According to PBEsol ΔSCF on r²SCAN+rVV10 geometries, a surface Ga atom (bonded to 4 O, and to O of the adsorbate; 2.2 Å below the adsorbate-free surface's top heavy atom) beside intact adsorbed RuO4 on bare amorphous InGaZnO4 (coverage 0.86 per nm²) (remark: its lab check passed, but had no case like this; one small patch, and a learned potential made the glass; its calibration, in a metal, may not carry over) has a binding energy Eb of the gallium 2p3/2 level with respect to the vacuum level of the surface without adsorbates (calibrated to one measured line) of 1123.32 eV.